DFT (PBEsol) gives ordered Cd$_{0.25}$Zn$_{0.75}$O (R$\bar{3}$m) a bulk modulus K of 175 GPa.